We ran r2SCAN on Ag₈Zn₃Sc₄ZrF₂₈ (space group P1, no. 1) and found that its energy of formation is -2.80 eV per atom. When Mg₂Ga₂O₅ (space group Ima2, no. 46) is calculated with G0W0 with spin-orbit coupling, the calculated band gap is 4.68 eV. We ran r2SCAN on the (101̄) surface of Y₃NiPt (space group P2₁/m, no. 11) (spin-unpolarized) and found that its surface energy is 1.06 J/m². We ran r2SCAN on a neutral N vacancy in Sc₅Zr₃N₈ (space group R3̄m, no. 166) and found that its change of the net moment by a vacancy is 0.00 μB. When TlCdHfF7 (space group Cmcm) is calculated with DD-RSH-CAM with spin-orbit coupling, the calculated band gap is 8.16 eV. When CeNi₂Si₃ (space group I4/mmm, no. 139) is calculated with r2SCAN, the bulk modulus is 142 GPa. We ran r2SCAN on Ti₂Al₃C₄ (space group P6₃/mmc, no. 194) and found that its energy of formation is -0.52 eV per atom. We ran r2SCAN+rVV10 on stannite Cu2CdSnSe4 (space group I-42m) and found that its shear modulus is 21 GPa and its Young's modulus is 57 GPa. We ran r2SCAN on a neutral O vacancy in Ba₃Ru₂O₇ (space group I4/mmm, no. 139) (under oxygen-rich conditions) and found that its defect formation energy is 3.82 eV. In the lab, BaS3 (P-421m) shows a density of 3.94 g/cm³. We ran r2SCAN+rVV10 on BaS₃ (space group P2₁2₁2, no. 18) and found that its density is 3.66 g/cm³, its energy above competing phases is 59 meV/atom and its cohesive energy is 4.13 eV/atom. When Mg₁₅CdC₈ (space group F4̄3m, no. 216) is calculated with r2SCANh, the net moment is 0.00 μB per atom. When the (112) surface of Ho₂Hg₃Pb₃ (space group Pmmm, no. 47) is calculated with the study of adsorption in HSE06+D4 (starting from r2SCAN's structures), the adsorption energy of H by HSE06+D4 is -0.08 eV. We ran r2SCAN on Sr(N₃)₂ (space group Fddd, no. 70) and found that its volume is 14.9 Å³ per atom. When Mg2AgAl (space group Cmcm) is calculated with r2SCAN, the volume is 18.9 Å³ per atom. We ran r2SCAN on Sc₂GeTe (space group R3̄m, no. 166) and found that its energy of formation is -1.18 eV per atom. When a dilute Ga solute in NbGe2 (space group P6222) is calculated with r2SCAN, the heat of solution of Ga is -0.26 eV, the heat of solution of Ga at saturation is -0.07 eV, the change of volume by one atom of Ga is 0.2 Å³ and the excess of the heat at saturation over that from the element is 0.18 eV.